Calculated properties

crystal	symmetry	method	remark	energy of formation [eV per atom]
ReWS3Se	P3m1	r2SCAN-L	doubtful: it includes the strain energy of another functional's geometry	-0.55